Calculated properties

With PBEsol on HSE06 geometries, we obtain for Cu on Sn's site in rutile SnO2 (P42/mnm) (charge 0, spin 3/2, about C2v symmetry, nucleus: Cu with 6 O at 1.92 to 2.08 Å, part of the defect and with the most spin) (remark: transition-metal guests' couplings missed their lab check; the ground state is unsure; the orbital term is left out, and may be large) an axial ⁶³Cu hyperfine coupling b (A∥ = a + 2b) of -7.24 MHz. Calculations on an Al–Cu defect pair (Al_Hf–Cu_i) in monoclinic HfO2 (charge +1, spin 1/2, about C1 symmetry, nucleus: Cu with 5 O at 1.90 to 2.30 Å, 1 Al at 2.49 Å and 1 Hf at 2.69 Å, part of the defect and with the most spin) with DD-PBE0 on HSE06 geometries (remark: transition-metal guests' couplings missed their lab check; the orbital term is left out, and may be large) yield an axial ⁶³Cu hyperfine coupling b (A∥ = a + 2b) of -260 MHz. With PBEsol on HSE06 geometries, we obtain for a Cu–Na defect pair (Cu_Zn–Na_Zn) in wurtzite ZnO (P63mc, hexagonal) (charge 0, spin 1, about Cs symmetry, nucleus: Cu with 4 O at 1.84 to 1.93 Å, part of the defect and with the most spin) (remark: transition-metal guests' couplings missed their lab check; the orbital term is left out, and may be large) an axial ⁶³Cu hyperfine coupling b (A∥ = a + 2b) of -37.9 MHz.